Simulation summary

With r2SCAN with HSE06 band edges, we obtain for an Er(Li) center in ferroelectric LiNbO₃ (#161) (with the pure elements as reservoirs) (remark: the guest's 4f shell is frozen; not checked against measurements) a formation energy for E_F in the middle of the band gap of -4.71 eV and a q minimizing the formation energy E_f(q) at E_F = E_g/2 above the VBM of 2 e.

Calculations on initially bare Rh(111), after adsorbing 24.1 O per nm² (0.75 nm² cell) with r2SCAN+rVV10 (remark: a rebuilt layer, which a real surface needn't reach; r2SCAN+rVV10's magnetism here may be an artefact; this method missed its lab check on level shifts) yield an E_vac − E_F of 5.81 eV and a change in work function from the unmodified surface of 0.57 eV.

Calculations on an O atom (bonded to 4 Zn; 3.58 Å from the defect) at interstitial H (charge -1; as a hydroxyl; nearest metals Zn at 2.4 Å, Zn at 2.5 Å, Zn at 2.5 Å, Zn at 2.6 Å and Ga at 2.8 Å) in amorphous Ga-Zn oxide (Ga:Zn = 1:5) with HSE06 on r2SCAN geometries (remark: such values missed their lab check; a learned potential made the glass; metals trap two of the electrons, and in HSE06 such forms are almost never as stable as charge +1; includes a lasting rearrangement of the glass) yield an electric quadrupole coupling constant C_Q of the O-17 nucleus of -2.34 MHz.

Calculations on the band of the symmetric C-H stretch of CH3 bonded to Si (3 modes per cell) at the reacting site before the step O-SiMe3* + AlMe2(OiPr) → O-AlMe(OiPr)* + SiMe4 (earlier: SiMe3(NMe2) binds at O-H and loses NMe2 as HNMe2) on alpha-cristobalite SiO₂ (101) surface carrying 4.9 × 10¹⁴ single silanols/cm² (1.6 nm² cell) with PBEsol yield an average length of the stretching bonds of 1.104 angstrom.

Calculations on the etch step CF3I(g) → CF3 (on 1 S) + I (on 1 Zn) (CF3I breaking its C-I bond) on bare zinc-blende ZnS(110) (1.22 nm² cell) with rev-vdW-DF2//r2SCAN+rVV10 (remark: not checked against measurements) yield an activation energy E_a, referenced to the adsorbed state of 1.79 eV, an E_TS relative to the separated reactants of 1.30 eV, an activation barrier in the reverse direction of 2.12 eV and an overall barrier (largest rise from any state to a later one) of 1.79 eV.

With r2SCAN on r2SCAN+rVV10 geometries, we obtain for an O atom (in OH; bonded to H, and to 3 Ag of the surface) of the adsorbed product of the step H2O → OH* + H* (H2O dissociates at a bond to H) on bare Ag(111) (coverage 0.87 per nm²) (remark: the product may have lower forms) an O Bader charge (ground state) of -1.23 e, an atoms-in-molecules (AIM) charge on O with the core vacancy present and its charge counted of -0.84 e and a Bader electrons gained by the adsorbate upon core-hole creation (overestimates the charge transfer) of 0.44.

With HISS, we obtain for a Ge dangling bond (backed by two Si and one Ge) near the interface of SiO2 on relaxed Si0.5Ge0.5(001) (0.5 Å into the Si0.5Ge0.5 from interface 2, total charge +1, reaction: Ge-H + H on an anion → bare Ge + H2) (remark: one path at one site in one model; the same calculation in HSE06 missed its lab check) a relative IS energy (reference: neutral dangling bond alone + H₂ gas + hole at E_v of Si₀.₅Ge₀.₅) of -0.08 eV, an activated-complex energy relative to an isolated uncharged dangling bond, H₂ in vacuum and a hole at the Si₀.₅Ge₀.₅ valence-band top of 0.68 eV and a product-state energy referenced to the neutral dangling bond alone, gaseous H₂ and a hole at the valence band edge of Si₀.₅Ge₀.₅ of 0.28 eV.

Calculations on Pb on Al's site in YAG (Y3Al5O12) (Ia-3d) (on the 16a site with 6 O neighbours at a mean 1.92 Å) with HSE06 yield a nearest-neighbour Pb–O distance, charge state +1 of 2.11 angstrom, a displacement of Pb from the lattice site in charge state +1 of 0.00 angstrom, a nearest-neighbour Pb–O distance, charge state -1 of 2.35 angstrom and a displacement of Pb from the lattice site in charge state -1 of 0.00 angstrom.